r2SCAN+rVV10 predicts that Sn4AtI7 in Cm has a theoretical min. direct gap of 1.876 eV. r2SCAN+D3(BJ) gives BiPOS2 in P4/nmm (at p = 3 GPa) a cell volume per atom of 17.3 Å³ per atom.